Crystal & Space group & Case & Method & Electronic DOS in a window of about ±0.4 eV centered on the Fermi energy [states/eV per atom] \\
\hline
trigonal Ti$_{3}$VAl$_{2}$C$_{2}$ & P$\bar{3}$m1, No. 164 & substitutional tantalum on the titanium site (site 3 of 3), Ta doping level: 5.56% & HSE06 hybrid DFT & 0.298 \\
Hf3Ti2Se9Te & P3m1 & neutral Ti vacancy (next to 6 Se), 45-atom cell & rVV10 & 0.265 \\